Calculated properties

[PBEsol ΔSCF on r2SCAN+rVV10 geometries] amorphous InGaZnO4 with 6.9 OH per nm², surface Zn atom (bonded to 4 O, and to Cl of the adsorbate; 3.4 Å below the adsorbate-free surface's top heavy atom) beside intact adsorbed SiCl4, coverage 0.86 per nm² (remark: its lab check passed, but had no case like this; one small patch, and a learned potential made the glass; the surface is metastable, as it has a lower form; at best metastable, as a reacted form is lower): Zn 2p3/2 core-level shift with respect to the substrate line = 0.21 eV
[PBEsol ΔSCF on r2SCAN+rVV10 geometries] fluorinated wurtzite ZnO(10-10), with 11.9 F per nm², surface Zn atom (bonded to 3 O and F, and to O of the adsorbate; 2.5 Å below the adsorbate-free surface's top heavy atom) beside reacted HCOOH (split into CHO2 (on Zn) and H (on O)), coverage 0.75 per nm² (remark: its lab check passed, but had no case like this; the surface is metastable, as it has a lower form; other products may be lower): Zn 2p3/2 core-level shift with respect to the substrate line = 0.43 eV